DFT results

N12 run on NiPd3 (#12), iron-for-palladium substitution (Fe_Pd) (site 1 of 3), 1/24 substitution finished: DOS within ~0.4 eV of EF = 1.478 states/eV per atom, DOS spin polarization near EF = -37.51 %, M_tot per cell = 14.96 μB, largest atomic spin magnetic moment = 3.057 μB
r²SCAN+SOC run on (100)-oriented AlAu4 surface (#87), 10.8-Å-thick slab finished: vacuum work function = 4.96 eV
HSE03 run on MnCoFe3Ni3 (I4mm) finished: net spin moment = 2.14 μB/atom
r²SCAN+D3(BJ) run on Ti3GeN (Cmcm) finished: DOS within ~0.4 eV of EF = 0.507 states/eV per atom
DFT (PBEsol) run on (100)-oriented Ba2Cu4Zn5 surface (#12), 15.3-Å-thick slab finished: DOS within ~0.2 eV of EF = 0.470 states/eV per atom
r2SCAN meta-GGA run on S8Zr5 (#166), tellurium-for-sulfur substitution (Te_S) (4-fold site), 1/32 substitution finished: average distance from the dopant site to its 4 nearest neighbors = 2.872 Å
HSE06 hybrid DFT run on AgGa7 (#225), neutral vacancy on the silver sublattice (V_Ag), 32-atom supercell finished: DOS within ~0.4 eV of EF = 0.340 states/eV per atom
DD-RSH-CAM run on AlHfLiPt (#216), cadmium-for-aluminum substitution (Cd_Al), 1/8 substitution finished: calculated widest DOS gap near the Fermi level EF = 1.292 eV, calculated energy gap between occupied and unoccupied states = 0.000 eV, largest atomic spin magnetic moment = 0.094 μB
r2SCAN meta-GGA run on Sr2Rh3Sb4 (Fmmm), (001) surface, 13.3 Å film finished: average nearest-neighbor distance = 2.769 Å, separation of the film's two opposite outermost atomic planes = 10.83 Å, separation of the closest pair of atoms = 2.596 Å
DFT (PBEsol) run on (100)-oriented FeGe3La surface (#107), 8.6-Å-thick slab finished: net spin moment = 0.23 μB/atom
DFT (PBEsol) run on CCrN4Ti4 (#166) finished: DOS within ~0.4 eV of EF = 0.392 states/eV per atom, DOS spin polarization near EF = 0.42 %, largest atomic spin magnetic moment = 1.850 μB
DFT (PBEsol) run on BiO6Ru2 (#162), neutral vacancy on the oxygen sublattice (V_O), 27-atom supercell finished: DOS within ~0.4 eV of EF = 0.734 states/eV per atom
HSE06 hybrid DFT run on (110)-oriented CuOSc3 surface (#63), 12.5-Å-thick slab finished: DOS within ~0.2 eV of EF = 0.547 states/eV per atom
rVV10 run on Cl4GeMn (#12), ultrathin sheet, 2-layer slab finished: net spin moment = 0.83 μB/atom
optB88-vdW run on Hg6SSeTe4 (#8) finished: volume per atom = 33.8 Å³/atom
DFT (PBEsol) run on (100)-oriented Ga2Ni5Si surface (#139), 5.4-Å-thick slab finished: surface energy γ = 1.86 J/m²
LDA+U run on w-BN, selenium-for-boron substitution (Se_B), 1/24 substitution (remark: doubtful: the moment doesn't fit the electron count, so bands are partly filled on this k-mesh) finished: M_tot per cell = 0.852 μB, largest atomic spin magnetic moment = 0.267 μB
r2SCAN meta-GGA run on BiBr6CsGe (#149), tellurium-for-bromine substitution (Te_Br), 1/18 substitution (remark: doubtful: it includes the strain energy of another functional's geometry) finished: ΔE_sub = 2.16 eV
DFT (PBEsol) run on MnSi2 (#139) finished: cell length a = 3.072 Å, lattice parameter c = 7.316 Å, D_calc = 5.344 g/cm³, average nearest-neighbor distance = 2.411 Å, mean nearest-neighbour (NN) distance of silicon for a coordination number of 10 = 2.484 Å; vs experiment: MnSi2 (tetragonal): density 5.24 g/cm³
DFT (PBEsol) run on WIr2Pd (P-6m2), Au substituting for Pd, under +0.75% of biaxial strain in the (0001) plane, 25% Au finished: DOS within ~0.4 eV of EF = 0.627 states/eV per atom
DFT (PBEsol) run on Co2Fe5Mn (#139), neutral interstitial boron (B_i), 32-atom supercell finished: DOS within ~0.4 eV of EF = 1.021 states/eV per atom, DOS spin polarization near EF = 11.93 %, M_tot per cell = 65.72 μB, largest atomic spin magnetic moment = 2.412 μB
DFT (PBEsol) run on Br3CsK2 (#71) (remark: without LO-TO splitting) finished: highest optical phonon frequency at Γ = 118 cm-1
SevenNet-l3i5 (machine-learned potential) run on MoP3TaW (#25), neutral vacancy on the phosphorus sublattice (V_P) (site 6 of 6), pure-element reservoirs, 48-atom supercell finished: defect formation enthalpy ΔHf = 2.22 eV
DFT (PBEsol) run on (10-10)-oriented FeGaIr surface (#189), 16.4-Å-thick slab finished: net spin moment = 1.00 μB/atom